Compound, Space group, Case, Method, Remark, Result
4H-SiC, #186, "substitutional Cl on the C site complexed with substitutional P on the C site, in its lowest form at each charge", hybrid DFT (HSE06), the pair may not be bound; not checked against measurements, "ΔV_rel (q = +1, E_F = E_V) 24.9 Å³; relaxation volume in charge state +1 with the Fermi level at the conduction band minimum 25.3 Å³; dΔE_f/dε for (001) in-plane biaxial strain (positive in tension), q = +1, ε_F = 0 at the VBM -665 meV/%; lowest slope of formation energy vs. tensile strain among defect orientations, uniaxial stress along [100], charge +1, Fermi level at the valence band maximum -301 meV/%; strain coefficient of the formation energy (tension positive) for uniaxial loading along [100] with free lateral relaxation, most positive over orientations, charge +1, Fermi level at E_V -236 meV/%"
sapphire (Al2O3), -, "interstitial Au, in the lowest form on its migration path", DFT (PBEsol), not checked against measurements, "ΔV_rel (q = +1, E_F = E_V) 23.8 Å³; relaxation volume in charge state +1 with the Fermi level at the conduction band minimum 32.0 Å³"
monoclinic ZrO2, P21/c, "Ti on Zr's site next to Y on Zr's site, in its lowest form at each charge", hybrid DFT (HSE06), the pair may not be bound; not checked against measurements, "ΔV_rel (q = -2, E_F = E_V) 4.6 Å³; relaxation volume in charge state -2 with the Fermi level at the conduction band minimum 5.8 Å³"
monoclinic Ga2O3, -, "substitutional Cd on the Ga site, in its lowest form at each charge", DD-r2SCAN, not checked against measurements, V_rel (q = 0) 10.7 Å³
monoclinic HfO2, -, "substitutional Mg on the Hf site complexed with substitutional Sc on the Hf site, in its lowest form at each charge", hybrid DFT (HSE06), not checked against measurements, V_rel (q = 0) 0.7 Å³
wurtzite AlN, #186, "substitutional C on the N site complexed with substitutional Zr on the Al site, in its lowest form at each charge", DFT (r2SCAN), not checked against measurements, "V_rel (q = 0) 11.8 Å³; slope of the defect formation energy versus biaxial strain in the (001) plane (tensile positive) for charge state 0 -330 meV/%; dE_f/dε (uniaxial stress ∥ [100], tensile ε > 0, q = 0) -118 meV/%"
wurtzite GaN, P63mc, "As on N's site next to Zn on Ga's site, in its lowest form at each charge", DFT (r2SCAN), not checked against measurements, "V_rel (q = 0) 17.0 Å³; slope of the defect formation energy versus biaxial strain in the (001) plane (tensile positive) for charge state 0 -277 meV/%; minimum ∂E_form/∂ε over orientations, uniaxial tension along [100] with lateral relaxation, charge state 0 -134 meV/%; highest slope of formation energy vs. tensile strain among defect orientations, uniaxial stress along [100], charge 0 -73 meV/%"
alpha-quartz SiO2, -, "substitutional Ga on the Si site complexed with substitutional S on the O site, in its lowest form at each charge", hybrid DFT (HSE06), depends on the cell's size; not checked against measurements, "ΔV_rel (q = +1, E_F = E_V) -18.1 Å³; relaxation volume in charge state +1 with the Fermi level at the conduction band minimum -1.2 Å³; dΔE_f/dε for (001) in-plane biaxial strain (positive in tension), q = +1, ε_F = 0 at the VBM 15 meV/%; lowest slope of formation energy vs. tensile strain among defect orientations, uniaxial stress along [100], charge +1, Fermi level at the valence band maximum -53 meV/%; strain coefficient of the formation energy (tension positive) for uniaxial loading along [100] with free lateral relaxation, most positive over orientations, charge +1, Fermi level at E_V 45 meV/%"
argutite (GeO2), -, "substitutional Ga on the Ge site complexed with substitutional Ga on the Ge site, in its lowest form at each charge", hybrid DFT (HSE06), the pair may not be bound; not checked against measurements, "ΔV_rel (q = -2, E_F = E_V) 7.2 Å³; relaxation volume in charge state -2 with the Fermi level at the conduction band minimum -9.7 Å³; dΔE_f/dε for (001) in-plane biaxial strain (positive in tension), q = -2, ε_F = 0 at the VBM -130 meV/%; formation energy strain slope, uniaxial tension ∥ [100], q = -2, E_F − E_VBM = 0 -36 meV/%"